intermetallic AgAuCu12Ga2 [#44] by BEEF-vdW (remark: doubtful: it includes the strain energy of another functional's geometry) -> energy relative to the composition-weighted average of AuCu6Ga and AgCu6Ga in their P-6m2 forms -0.029 meV/atom